Simulation summary

We ran LC-ωPBE-D3(BJ)/SMD//B3LYP-D4 on the scission of the Si-N bond of Si(NHSiH3)2(NH2)-NHSiH3 (a Si3N4 model cluster) by HF2⁻ in aqueous solution (3 extra explicit H2O, [etchant] = 1 M, associative pathway) (remark: this method missed its lab check) and found that its complexation free energy at 25 °C (reactant complex minus separated reactants) is 18.8 kJ mol⁻¹, its Gibbs energy of activation Δ‡G for TS1 measured from the isolated reactants (formation of the Si-F bond, 25 °C) is 37.2 kJ mol⁻¹, its Gibbs free energy of the first intermediate (adduct) relative to the separated reactants at 25 °C is -26.4 kJ mol⁻¹, its Gibbs free energy of TS2 (2 H transfers) relative to the separated reactants at 25 °C is 47.2 kJ mol⁻¹, its relative free energy at 25 °C of the adduct formed as the second intermediate, with the sum of the isolated reactants set to zero is 47.2 kJ mol⁻¹ and its Gibbs energy of the third reaction intermediate (adduct) minus the summed Gibbs energies of the individual reactants at 25 °C is 15.3 kJ mol⁻¹.

We ran ωB97M-V/SMD//B3LYP-D4 on the aqueous cleavage of the Si-Si bond of SiH2(OH)-SiH2BH3⁻ (a cluster model of boron-doped silicon) by HF (3 extra explicit H2O, [etchant] = 1 M, associative pathway) (remark: this method missed its lab check) and found that its complexation free energy at 25 °C (reactant complex minus separated reactants) is 21.8 kJ mol⁻¹, its Gibbs free energy of the intermediate (adduct) relative to the separated reactants at 25 °C is 72.9 kJ mol⁻¹, its free-energy change at 25 °C on going from the separated reactants to the second transition state (in which Si–Si breaks and H is transferred) is 136.8 kJ mol⁻¹ and its ΔG(separated reactants → product complex) at 25 °C is -99.1 kJ mol⁻¹.

We ran DLPNO-CCSD(T)/CBS//B3LYP-D4 plus ωB97M-V/SMD solvation on Si–Ge hydrolysis (cluster: Si(GeH3)(OH)2-GeH3, model for: SiGe, reagent and solvent: water) (in neat water with 3 additional explicit waters, associative route) (remark: this method missed its lab check) and found that its complexation free energy at 25 °C (reactant complex minus separated reactants) is 13.1 kJ mol⁻¹, its Gibbs free energy of the first intermediate (adduct) relative to the separated reactants at 25 °C is 81.6 kJ mol⁻¹, its Gibbs free energy change ΔG on going from the separated reactants to the second TS (Si–Ge scission) at 25 °C is 87.6 kJ mol⁻¹, its ΔG of the second intermediate vs. separated reactants (bond broken, new group bound to the center, 25 °C) is 63.6 kJ mol⁻¹ and its ΔG(separated reactants → product complex) at 25 °C is -72.4 kJ mol⁻¹.

When HF attack on a Sn(OH)3-OSn(OH)3 cluster representing SnO2 with Sn–O bond rupture in aqueous medium (no further explicit waters, etchant at 1 mol/L, a path on which the metal first binds the new group) is calculated with ωB97M-V/SMD//B3LYP-D4 (remark: this method missed its lab check; includes the metal's uptake of water; the metal may hold too few waters; forms with a further bridge, which can be much lower, were left out), the complexation free energy at 25 °C (reactant complex minus separated reactants) is -0.8 kJ mol⁻¹, the Gibbs free energy of the first intermediate (bond intact, new non-water ligand on the metal) relative to the separated reactants at 25 °C is -52.9 kJ mol⁻¹, the G(TS2) − G(separated reactants) for H transfer at 25 °C is 13.5 kJ mol⁻¹, the Gibbs energy of the 2nd intermediate with respect to the infinitely separated reactants at 25 °C (bond retained, new group other than water coordinated to the metal) is -48.6 kJ mol⁻¹, the G(TS3, Sn-O breaking) − ΣG(isolated reactants) at 25 °C is -2.4 kJ mol⁻¹ and the ΔG(separated reactants → product complex) at 25 °C is -8.3 kJ mol⁻¹.

We ran PBE0-D3(BJ)/SMD//B3LYP-D4 on the aqueous cleavage of the Si-O bond of Si(OSiH3)2F-OSiH3 (a cluster model of SiO2) by HF with acetic acid (3 further explicit waters, etchant at 1 mol/L, its parts already together, associative path) (remark: this method missed its lab check) and found that its complexation free energy at 25 °C (reactant complex minus separated reactants) is 36.0 kJ mol⁻¹, its Gibbs energy of activation Δ‡G for TS1 measured from the isolated reactants (formation of the Si-F bond, 25 °C) is 52.3 kJ mol⁻¹, its Gibbs free energy of the first intermediate (adduct) relative to the separated reactants at 25 °C is 35.6 kJ mol⁻¹, its relative free energy at 25 °C of the adduct formed as the second intermediate, with the sum of the isolated reactants set to zero is 47.6 kJ mol⁻¹ and its ΔG(separated reactants → product complex) at 25 °C is 37.5 kJ mol⁻¹.

We ran r2SCAN-D4/SMD//B3LYP-D4 on the oxidation of the Si–Si bond in the silicon cluster model Si(SiH3)2F–SiH3 by aqueous peracetic acid (extra explicit H2O: 3, etchant: 1 mol/L, reaction type: multistep oxidation) (remark: this method missed its lab check) and found that its complexation free energy at 25 °C (reactant complex minus separated reactants) is 25.9 kJ mol⁻¹, its Gibbs free energy of the intermediate (adduct) relative to the separated reactants at 25 °C is 38.3 kJ mol⁻¹, its G(TS2) − G(separated reactants) at 25 °C (TS2: Si–O formation, Si–Si and O–O cleavage, 2 H transfers) is 36.2 kJ mol⁻¹ and its ΔG(separated reactants → product complex) at 25 °C is -480.6 kJ mol⁻¹.

When the aqueous oxidation of the Si-Si bond of Si(SiH3)(CH3)(OH)-SiH3 (a cluster model of silicon with carbon) by peracetic acid (extra explicit H2O: 3, etchant: 1 mol/L, reaction type: multistep oxidation) is calculated with ωB97M-V/SMD//B3LYP-D4 (remark: this method missed its lab check), the complexation free energy at 25 °C (reactant complex minus separated reactants) is 22.8 kJ mol⁻¹, the Gibbs energy of activation Δ‡G for TS1 measured from the isolated reactants (formation of the Si-O bond, 25 °C) is 101.0 kJ mol⁻¹, the Gibbs free energy of the intermediate (adduct) relative to the separated reactants at 25 °C is 46.6 kJ mol⁻¹, the G_rel of TS2 (Si–O formation + Si–Si scission + O–O scission + H transfer, 25 °C, zero at isolated reactants) is 83.6 kJ mol⁻¹ and the ΔG(separated reactants → product complex) at 25 °C is -523.5 kJ mol⁻¹.

When the aqueous cleavage of the Si-O bond of Si(NH2)(OH)2-OSiH3 (a cluster model of silicon oxynitride) by acid hydrolysis with H3O⁺ (3 further explicit waters, etchant at 1 mol/L, associative path) is calculated with ωB97M-V/C-PCM//B3LYP-D4 (remark: this method missed its lab check), the complexation free energy at 25 °C (reactant complex minus separated reactants) is -14.0 kJ mol⁻¹, the Gibbs energy of activation Δ‡G for TS1 measured from the isolated reactants (formation of the Si-O bond, 25 °C) is -11.0 kJ mol⁻¹, the Gibbs free energy of the first intermediate (adduct) relative to the separated reactants at 25 °C is -11.2 kJ mol⁻¹, the relative free energy at 25 °C of the adduct formed as the second intermediate, with the sum of the isolated reactants set to zero is 8.4 kJ mol⁻¹, the Gibbs free energy of TS3 (H transfer) relative to the separated reactants at 25 °C is 17.3 kJ mol⁻¹ and the Gibbs energy of the third reaction intermediate (adduct) minus the summed Gibbs energies of the individual reactants at 25 °C is 3.3 kJ mol⁻¹.

We ran ωB97M-V/C-PCM//B3LYP-D4 on the aqueous oxidation of the In-As bond of In(OH)2(H2O)-AsH2 (a cluster model of InAs) by H2O2 with H3O⁺ (3 further explicit waters, etchant at 1 mol/L, its parts already together, multistep oxidation) (remark: this method missed its lab check; includes the metal's uptake of water; the metal may hold too few waters) and found that its complexation free energy at 25 °C (reactant complex minus separated reactants) is -70.8 kJ mol⁻¹, its Gibbs energy of the first intermediate relative to the separated reactants (with the bond whole and no new group other than water on the metal after the oxidant has split, 25 °C) is -288.3 kJ/mol, its Gibbs free energy of TS2 (2 H transfers) relative to the separated reactants at 25 °C is -278.3 kJ mol⁻¹, its Gibbs energy of the second intermediate relative to the separated reactants (with the bond whole and no new group other than water on the metal after the oxidant has split, 25 °C) is -296.1 kJ/mol, its Gibbs energy ΔG of transition state 3 (indium–oxygen bond formation) at 25 °C with respect to the reactants at infinite separation is -298.4 kJ mol⁻¹ and its Gibbs energy of the third intermediate relative to the separated reactants (with the bond whole and a new group other than water on the metal after the oxidant has split, 25 °C) is -306.7 kJ/mol.

When the aqueous cleavage of the B-N bond of B(OH)2-NHBH2 (a cluster model of boron nitride) by water (helped by H3PO4) (3 further explicit waters, etchant at 1 mol/L, associative path) is calculated with LC-ωPBE-D3(BJ)/SMD//B3LYP-D4 (remark: this method missed its lab check), the complexation free energy at 25 °C (reactant complex minus separated reactants) is 24.5 kJ mol⁻¹, the Gibbs energy of activation Δ‡G for TS1 measured from the isolated reactants (formation of the B-O bond, 25 °C) is 68.8 kJ mol⁻¹, the Gibbs free energy of the first intermediate (adduct) relative to the separated reactants at 25 °C is 61.7 kJ mol⁻¹, the Gibbs free energy of TS2 (2 H transfers) relative to the separated reactants at 25 °C is 74.3 kJ mol⁻¹, the relative free energy at 25 °C of the adduct formed as the second intermediate, with the sum of the isolated reactants set to zero is 53.0 kJ mol⁻¹ and the ΔG(separated reactants → product complex) at 25 °C is -9.7 kJ mol⁻¹.

We ran ωB97M-V/C-PCM//B3LYP-D4 on the aqueous cleavage of the Al-O bond of Al(OH)2(H2O)-OAl(OH)2(H2O) (a cluster model of Al2O3) by HCl (3 further explicit waters, etchant at 1 mol/L, its parts already together, a path on which the metal first binds the new group) (remark: this method missed its lab check; includes the metal's uptake of water; the metal may hold too few waters; forms with a further bridge, which can be much lower, were left out) and found that its complexation free energy at 25 °C (reactant complex minus separated reactants) is -73.5 kJ mol⁻¹, its Gibbs energy of activation Δ‡G for TS1 measured from the isolated reactants (formation of the Al-Cl bond, 25 °C) is -26.5 kJ mol⁻¹, its G(intermediate) − G(separated reactants) at 25 °C (bond intact, new non-aqua ligand on the metal) is -59.2 kJ mol⁻¹, its Gibbs free energy change ΔG on going from the separated reactants to the second TS (Al–O scission) at 25 °C is -13.2 kJ mol⁻¹ and its ΔG(separated reactants → product complex) at 25 °C is -29.9 kJ mol⁻¹.

We ran PBE0-D3(BJ)/SMD//B3LYP-D4 on Ge–Si bond oxidation in Ge(SiH3)(OH)2-SiH3 (SiGe model cluster) by aqueous HO2⁻ (extra explicit H2O: 3, etchant: 1 mol/L, reaction type: multistep oxidation) (remark: this method missed its lab check) and found that its complexation free energy at 25 °C (reactant complex minus separated reactants) is 20.4 kJ mol⁻¹, its Gibbs free energy of the first intermediate (adduct) relative to the separated reactants at 25 °C is 12.8 kJ mol⁻¹, its Gibbs energy of the second transition state relative to the separated reactants (Si-O forms and Ge-O breaks, 25 °C) is 26.5 kJ/mol, its Gibbs energy of the second intermediate relative to the separated reactants (with the bond whole, 25 °C) is 6.4 kJ/mol, its G(TS3, Ge-Si breaking) − ΣG(isolated reactants) at 25 °C is 18.2 kJ mol⁻¹ and its Gibbs energy of the third intermediate relative to the separated reactants (with the bond broken and nothing in its place, 25 °C) is -1.8 kJ/mol.

We ran LC-ωPBE-D3(BJ)/SMD//B3LYP-D4 on H3O⁺-assisted cleavage of the Si–O bond by HF in water for the Si(OSiH3)(OH)F-OSiH3 cluster model of SiO2 (1 M pre-complexed etchant, +3 explicit H2O, associative route) (remark: this method missed its lab check) and found that its complexation free energy at 25 °C (reactant complex minus separated reactants) is 29.8 kJ mol⁻¹, its free energy of TS1 (Si–F formation with H transfer) relative to the isolated reactants at 25 °C is 58.9 kJ mol⁻¹, its Gibbs free energy of the first intermediate (adduct) relative to the separated reactants at 25 °C is 44.1 kJ mol⁻¹, its G(TS2) − G(separated reactants) for H transfer at 25 °C is 43.0 kJ mol⁻¹, its relative free energy at 25 °C of the adduct formed as the second intermediate, with the sum of the isolated reactants set to zero is 33.4 kJ mol⁻¹ and its G(TS3, Si-O breaking) − ΣG(isolated reactants) at 25 °C is 48.1 kJ mol⁻¹.

When the aqueous cleavage of the Si-F bond of Si(OSiH3)3-F (a cluster model of fluorinated SiO2) by OH⁻ (3 extra explicit H2O, [etchant] = 1 M, associative pathway) is calculated with ωB97M-V/C-PCM//B3LYP-D4 (remark: this method missed its lab check), the complexation free energy at 25 °C (reactant complex minus separated reactants) is 36.2 kJ mol⁻¹, the Gibbs free energy of the intermediate (adduct) relative to the separated reactants at 25 °C is -28.7 kJ mol⁻¹, the Gibbs free energy change ΔG on going from the separated reactants to the second TS (Si–F scission) at 25 °C is -15.6 kJ mol⁻¹ and the ΔG(separated reactants → product complex) at 25 °C is -30.4 kJ mol⁻¹.

We ran LC-ωPBE-D3(BJ)/SMD//B3LYP-D4 on the aqueous cleavage of the Si-C bond of Si(OH)3-C2H5 (a cluster model of a low-k film, as made or after a plasma) by OH⁻ (3 extra explicit H2O, [etchant] = 1 M, associative pathway) (remark: this method missed its lab check) and found that its complexation free energy at 25 °C (reactant complex minus separated reactants) is 3.5 kJ mol⁻¹, its Gibbs energy of activation Δ‡G for TS1 measured from the isolated reactants (formation of the Si-O bond, 25 °C) is 58.0 kJ mol⁻¹, its Gibbs free energy of the intermediate (adduct) relative to the separated reactants at 25 °C is 46.4 kJ mol⁻¹, its G(TS2) − ΣG(isolated reactants) for Si–C bond breaking with H transfer at 25 °C is 148.3 kJ mol⁻¹ and its ΔG(separated reactants → product complex) at 25 °C is -93.9 kJ mol⁻¹.

When the reaction of the F⁻ anion with the silicon nitride model compound Si(NHSiH3)F2-NHSiH3 to break the Si–N bond under aqueous conditions (3 extra explicit H2O, [etchant] = 1 M, associative pathway) is calculated with r2SCAN-D4/SMD//B3LYP-D4 (remark: this method missed its lab check), the complexation free energy at 25 °C (reactant complex minus separated reactants) is 18.5 kJ mol⁻¹, the free energy of TS1 (Si–O formation with H transfer) relative to the isolated reactants at 25 °C is 44.9 kJ mol⁻¹, the Gibbs free energy of the first intermediate (adduct) relative to the separated reactants at 25 °C is 13.9 kJ mol⁻¹, the Gibbs free energy of TS2 (2 H transfers) relative to the separated reactants at 25 °C is 33.9 kJ mol⁻¹, the relative free energy at 25 °C of the adduct formed as the second intermediate, with the sum of the isolated reactants set to zero is 3.2 kJ mol⁻¹ and the Gibbs energy ΔG of transition state 3 (silicon–fluorine bond formation) at 25 °C with respect to the reactants at infinite separation is 41.6 kJ mol⁻¹.

We ran r2SCAN-D4/SMD//B3LYP-D4 on OH⁻-mediated Ti–O bond cleavage in the Ti(OH)3-OSi(OH)3 cluster model of titanium silicate in aqueous solution (with 3 extra water molecules treated explicitly, 1 mol L⁻¹ etchant, via hydrolysis) (remark: this method missed its lab check; includes the metal's uptake of water; the metal may hold too few waters; forms with a further bridge, which can be much lower, were left out) and found that its complexation free energy at 25 °C (reactant complex minus separated reactants) is -60.0 kJ mol⁻¹ and its ΔG(separated reactants → product complex) at 25 °C is -36.8 kJ mol⁻¹.

When the SiF3-OSi(OH)3 + 2 HF reaction (aqueous, Si-O cleavage, SiO2 cluster model) (1 M pre-complexed etchant, +3 explicit H2O, associative route) is calculated with LC-ωPBE-D3(BJ)/SMD//B3LYP-D4 (remark: this method missed its lab check), the complexation free energy at 25 °C (reactant complex minus separated reactants) is 22.7 kJ mol⁻¹, the free energy of TS1 (Si–F formation with H transfer) relative to the isolated reactants at 25 °C is 40.6 kJ mol⁻¹, the Gibbs free energy of the first intermediate (adduct) relative to the separated reactants at 25 °C is 1.4 kJ mol⁻¹, the free energy of the Si–F bond-forming/H-transfer transition state TS2 at 25 °C relative to the reactants at infinite separation is 38.2 kJ mol⁻¹, the relative free energy at 25 °C of the adduct formed as the second intermediate, with the sum of the isolated reactants set to zero is 7.5 kJ mol⁻¹ and the Gibbs free energy of TS3 (H transfer) relative to the separated reactants at 25 °C is 12.4 kJ mol⁻¹.

We ran PBE0-D3(BJ)/SMD//B3LYP-D4 on H3PO4 attack on a Ga(OH)2(H2O)-NH2 cluster representing GaN with Ga–N bond rupture in aqueous medium (3 additional explicit waters, etchant concentration 1 mol/L, via initial coordination of the entering group to the metal) (remark: this method missed its lab check; includes the metal's uptake of water; the metal may hold too few waters) and found that its complexation free energy at 25 °C (reactant complex minus separated reactants) is -9.7 kJ mol⁻¹, its ΔG(separated reactants → TS1) for Ga-O formation with 2 H transfers at 25 °C is 11.5 kJ mol⁻¹, its G(intermediate) − G(separated reactants) at 25 °C (bond intact, new non-aqua ligand on the metal) is -32.9 kJ mol⁻¹, its Gibbs free energy change ΔG on going from the separated reactants to the second TS (Ga–N scission) at 25 °C is 23.6 kJ mol⁻¹ and its ΔG(separated reactants → product complex) at 25 °C is -36.2 kJ mol⁻¹.

We ran r2SCAN-D4/SMD//B3LYP-D4 on the reaction of the silicon oxynitride model cluster Si(NHSiH3)2(OH)-OSiH3 with HF and H3O⁺ in water to break the Si–O bond (1 M pre-complexed etchant, +3 explicit H2O, associative route) (remark: this method missed its lab check) and found that its complexation free energy at 25 °C (reactant complex minus separated reactants) is 15.5 kJ mol⁻¹, its free energy of TS1 (Si–F formation with H transfer) relative to the isolated reactants at 25 °C is 31.0 kJ mol⁻¹, its Gibbs free energy of the first intermediate (adduct) relative to the separated reactants at 25 °C is -15.8 kJ mol⁻¹, its G(TS2) − G(separated reactants) for H transfer at 25 °C is -2.0 kJ mol⁻¹, its relative free energy at 25 °C of the adduct formed as the second intermediate, with the sum of the isolated reactants set to zero is -27.6 kJ mol⁻¹ and its Gibbs energy ΔG of transition state 3 (silicon–oxygen bond formation) at 25 °C with respect to the reactants at infinite separation is -1.6 kJ mol⁻¹.

We ran r2SCAN-D4/SMD//B3LYP-D4 on the aqueous cleavage of the Si-Si bond of Si(SiH3)(CH3)(OH)-SiH3 (a cluster model of silicon with carbon) by OH⁻ (3 extra explicit H2O, [etchant] = 1 M, associative pathway) (remark: this method missed its lab check) and found that its complexation free energy at 25 °C (reactant complex minus separated reactants) is -12.8 kJ mol⁻¹, its free energy of TS1 (Si–O formation with H transfer) relative to the isolated reactants at 25 °C is 39.1 kJ mol⁻¹, its Gibbs free energy of the first intermediate (adduct) relative to the separated reactants at 25 °C is 35.3 kJ mol⁻¹, its free energy of the second transition state (Si–Si bond breaking) with respect to the isolated reactants at 25 °C is 51.9 kJ mol⁻¹, its ΔG of the second intermediate vs. separated reactants (bond broken, new group bound to the center, 25 °C) is -6.9 kJ mol⁻¹ and its Gibbs free energy of TS3 (H transfer) relative to the separated reactants at 25 °C is -11.0 kJ mol⁻¹.

We ran DLPNO-CCSD(T)/CBS//B3LYP-D4 plus ωB97M-V/SMD solvation on water-induced Si–H scission in SiH2F-H under aqueous conditions (in neat water with 3 additional explicit waters, associative route) (remark: this method missed its lab check) and found that its complexation free energy at 25 °C (reactant complex minus separated reactants) is 23.2 kJ mol⁻¹, its Gibbs free energy of the first intermediate (adduct) relative to the separated reactants at 25 °C is 21.7 kJ mol⁻¹, its relative free energy at 25 °C of the adduct formed as the second intermediate, with the sum of the isolated reactants set to zero is 79.8 kJ mol⁻¹, its Gibbs energy of the third transition state relative to the separated reactants (Si-H breaks and H transfer, 25 °C) is 83.7 kJ/mol and its ΔG(separated reactants → product complex) at 25 °C is -69.0 kJ mol⁻¹.

When Ge–O hydrolysis (cluster: Ge(OH)3-OGeH3, model for: GeO2, reagent and solvent: water) (in neat water with 3 additional explicit waters, associative route) is calculated with PBE0-D3(BJ)/SMD//B3LYP-D4 (remark: this method missed its lab check), the complexation free energy at 25 °C (reactant complex minus separated reactants) is 11.1 kJ mol⁻¹, the Gibbs free energy of the first intermediate (adduct) relative to the separated reactants at 25 °C is 36.2 kJ mol⁻¹, the relative free energy at 25 °C of the adduct formed as the second intermediate, with the sum of the isolated reactants set to zero is 61.9 kJ mol⁻¹, the Gibbs energy of the third reaction intermediate (adduct) minus the summed Gibbs energies of the individual reactants at 25 °C is 38.1 kJ mol⁻¹, the G(TS4) − G(separated reactants) for Ge-O cleavage at 25 °C is 39.6 kJ mol⁻¹ and the ΔG(separated reactants → product complex) at 25 °C is 14.4 kJ mol⁻¹.

When Si-N bond scission by aqueous H3PO4 in Si(NH2)3-NHSi(OH)3 (a model cluster for Si3N4) (3 extra explicit H2O, [etchant] = 1 M, associative pathway) is calculated with ωB97M-V/C-PCM//B3LYP-D4 (remark: this method missed its lab check), the complexation free energy at 25 °C (reactant complex minus separated reactants) is -19.5 kJ mol⁻¹, the free energy of TS1 (Si–O formation with H transfer) relative to the isolated reactants at 25 °C is 1.4 kJ mol⁻¹, the Gibbs free energy of the first intermediate (adduct) relative to the separated reactants at 25 °C is -80.4 kJ mol⁻¹, the G(TS2) − G(separated reactants) for H transfer at 25 °C is -16.8 kJ mol⁻¹, the relative free energy at 25 °C of the adduct formed as the second intermediate, with the sum of the isolated reactants set to zero is -32.9 kJ mol⁻¹ and the Gibbs energy of the third reaction intermediate (adduct) minus the summed Gibbs energies of the individual reactants at 25 °C is -49.9 kJ mol⁻¹.

We ran PBE0-D3(BJ)/SMD//B3LYP-D4 on Si–Si bond rupture in aqueous medium with H3PO4 as the etching species (silicon represented by the cluster SiH2(SiH3)–SiH3) (extra explicit H2O: 3, etchant: 1 mol/L, pathway: direct, no adduct) (remark: this method missed its lab check) and found that its complexation free energy at 25 °C (reactant complex minus separated reactants) is 29.0 kJ mol⁻¹, its Gibbs energy at 25 °C of the activated complex (forming Si···O, breaking Si···Si, transfer of 2 H) minus that of the isolated reactants is 132.5 kJ mol⁻¹ and its ΔG(separated reactants → product complex) at 25 °C is -23.5 kJ mol⁻¹.

We ran LC-ωPBE-D3(BJ)/SMD//B3LYP-D4 on the aqueous cleavage of the Si-O bond of Si(OSi(OH)3)2F-OSi(OH)3 (a cluster model of SiO2) by OH⁻ (3 extra explicit H2O, [etchant] = 1 M, associative pathway) (remark: this method missed its lab check) and found that its complexation free energy at 25 °C (reactant complex minus separated reactants) is -47.3 kJ mol⁻¹, its free energy of TS1 (Si–O formation with H transfer) relative to the isolated reactants at 25 °C is 6.9 kJ mol⁻¹, its Gibbs free energy of the intermediate (adduct) relative to the separated reactants at 25 °C is -34.5 kJ mol⁻¹, its Gibbs free energy change ΔG on going from the separated reactants to the second TS (Si–O scission) at 25 °C is -7.5 kJ mol⁻¹ and its ΔG(separated reactants → product complex) at 25 °C is -36.7 kJ mol⁻¹.

We ran LC-ωPBE-D3(BJ)/SMD//B3LYP-D4 on the aqueous cleavage of the Si-C bond of Si(OH)3-CH3 (a cluster model of a low-k organosilicate) by HF with H3O⁺ (3 further explicit waters, etchant at 1 mol/L, its parts already together, associative path) (remark: this method missed its lab check) and found that its complexation free energy at 25 °C (reactant complex minus separated reactants) is 23.0 kJ mol⁻¹, its ΔG(separated reactants → TS1) for Si-F formation with 3 H transfers at 25 °C is 69.1 kJ mol⁻¹, its Gibbs free energy of the intermediate (adduct) relative to the separated reactants at 25 °C is 24.3 kJ mol⁻¹, its G_rel of TS2 (Si–C scission + 2 H transfers, 25 °C, zero at isolated reactants) is 160.4 kJ mol⁻¹ and its ΔG(separated reactants → product complex) at 25 °C is -78.1 kJ mol⁻¹.

We ran PBE0-D3(BJ)/SMD//B3LYP-D4 on the aqueous cleavage of the B-N bond of B(OH)2-NHBH2 (a cluster model of boron nitride) by HF2⁻ (3 extra explicit H2O, [etchant] = 1 M, associative pathway) (remark: this method missed its lab check) and found that its complexation free energy at 25 °C (reactant complex minus separated reactants) is 15.9 kJ mol⁻¹, its Gibbs energy of activation Δ‡G for TS1 measured from the isolated reactants (formation of the B-F bond, 25 °C) is 53.9 kJ mol⁻¹, its Gibbs free energy of the first intermediate (adduct) relative to the separated reactants at 25 °C is 30.0 kJ mol⁻¹, its G(TS2) − G(separated reactants) for H transfer at 25 °C is 66.3 kJ mol⁻¹, its relative free energy at 25 °C of the adduct formed as the second intermediate, with the sum of the isolated reactants set to zero is 63.5 kJ mol⁻¹ and its ΔG(separated reactants → product complex) at 25 °C is -22.5 kJ mol⁻¹.

When Si(GeH3)2(OH)-H + OH⁻ (aqueous Si-H cleavage, SiGe cluster model) (3 extra explicit H2O, [etchant] = 1 M, associative pathway) is calculated with PBE0-D3(BJ)/SMD//B3LYP-D4 (remark: this method missed its lab check), the complexation free energy at 25 °C (reactant complex minus separated reactants) is -16.5 kJ mol⁻¹, the ΔG(separated reactants → TS1) for Si-O formation with 2 H transfers at 25 °C is 46.4 kJ mol⁻¹, the Gibbs free energy of the first intermediate (adduct) relative to the separated reactants at 25 °C is 9.1 kJ mol⁻¹, the Gibbs free energy change ΔG on going from the separated reactants to the second TS (Si–H scission) at 25 °C is 43.2 kJ mol⁻¹, the ΔG of the second intermediate vs. separated reactants (bond broken, new group bound to the center, 25 °C) is 23.8 kJ mol⁻¹ and the ΔG(separated reactants → product complex) at 25 °C is -75.6 kJ mol⁻¹.

We ran LC-ωPBE-D3(BJ)/SMD//B3LYP-D4 on the scission of the Si-N bond of Si(NHSiH3)2(OH)-NHSiH3 (a Si3N4 model cluster) by H2F3⁻ in aqueous solution (3 extra explicit H2O, [etchant] = 1 M, associative pathway) (remark: this method missed its lab check) and found that its complexation free energy at 25 °C (reactant complex minus separated reactants) is 22.3 kJ mol⁻¹, its Gibbs energy of activation Δ‡G for TS1 measured from the isolated reactants (formation of the Si-F bond, 25 °C) is 46.6 kJ mol⁻¹, its Gibbs free energy of the intermediate (adduct) relative to the separated reactants at 25 °C is 12.7 kJ mol⁻¹ and its ΔG(separated reactants → product complex) at 25 °C is -32.6 kJ mol⁻¹.

We ran LC-ωPBE-D3(BJ)/SMD//B3LYP-D4 on the aqueous cleavage of the P-O bond of PO(OH)2-OSi(OH)3 (a cluster model of phosphosilicate glass) by acid hydrolysis with H3O⁺ (3 further explicit waters, etchant at 1 mol/L, associative path) (remark: this method missed its lab check; probably too high, as the hydronium must stay beside the bond) and found that its complexation free energy at 25 °C (reactant complex minus separated reactants) is 13.8 kJ mol⁻¹, its Gibbs free energy of the intermediate (adduct) relative to the separated reactants at 25 °C is 110.0 kJ mol⁻¹, its relative Gibbs energy of TS2 at 25 °C (P-O cleavage and 2 H transfers, separated reactants set to zero) is 124.4 kJ mol⁻¹ and its ΔG(separated reactants → product complex) at 25 °C is 21.3 kJ mol⁻¹.

We ran ωB97M-V/C-PCM//B3LYP-D4 on the splitting of the Si–N linkage of Si(OSiH3)(NH2)2-NHSiH3 (a molecular model of silicon oxynitride) by a molecule of H3PO4 in aqueous media (3 extra explicit H2O, [etchant] = 1 M, associative pathway) (remark: this method missed its lab check) and found that its complexation free energy at 25 °C (reactant complex minus separated reactants) is 13.7 kJ mol⁻¹, its Gibbs energy of activation Δ‡G for TS1 measured from the isolated reactants (formation of the Si-O bond, 25 °C) is 18.8 kJ mol⁻¹, its Gibbs free energy of the first intermediate (adduct) relative to the separated reactants at 25 °C is -19.9 kJ mol⁻¹, its G(TS2) − G(separated reactants) for H transfer at 25 °C is -9.8 kJ mol⁻¹, its relative free energy at 25 °C of the adduct formed as the second intermediate, with the sum of the isolated reactants set to zero is -45.7 kJ mol⁻¹ and its Gibbs energy ΔG of transition state 3 (silicon–oxygen bond formation) at 25 °C with respect to the reactants at infinite separation is -26.3 kJ mol⁻¹.